DFT results

When gaseous AlBr3(OMe2)⁺ (doublet, cation of: tribromo(dimethyl ether)aluminium) is calculated with ωB97X-D3(BJ), the largest Br-Al-O angle is 112 degrees.